DFT results

β-Si3N4(0001) with 6.0 OH/nm² and 6.0 NH/nm², reaction OH* + aniline → NHPh* + H2O, simulation cell cross-section 1.50 nm²; rev-vdW-DF2//r2SCAN+rVV10 (remark: r2SCAN+rVV10 missed its lab check on barriers; the slab has a lower form); energy barrier with respect to the adsorbed state: 2.48 eV; transition-state level, with the zero of energy at the separated reactants: 1.78 eV
otherwise H-covered (0001) surface of 4H-SiC, reaction H2(g) + Cl* → H* + HCl(g) (exchange with a surface group; the two bonds swap partners) at a surface Si atom, next to an H-covered Si atom, in-plane cell area 0.98 nm²; HSE06-D3(BJ)//r2SCAN+rVV10 (remark: not checked against measurements); activation energy with respect to the adsorbed reactant: 2.58 eV; ΔE‡ measured from the infinitely separated reactants: 2.52 eV; backward barrier from the adsorbed products: 1.70 eV